Calculations on Zr4InSiN2 in P-6m2 with PBEsol yield a calculated band gap of 0.00 eV.
With PBEsol, we obtain for RbAuC2 in P4/mmm a volume of 25.7 Å³ per atom.
In experiments on Al2Te3 (phase not stated) at ambient pressure, the band gap is 2.4 eV. With HSE06, we obtain for Al2Te3 in Cc (P = 0.5 GPa) a calculated band gap of 2.17 eV.
With MACE-MPA-0 (machine-learned potential), we obtain for Al2InNP2 in I-4m2 (under uniaxial strain of -1.5% in the [001] direction) an energy difference ΔE with respect to the unstrained lattice of 0.817 meV/atom and a tension-positive uniaxial stress of -0.975 GPa.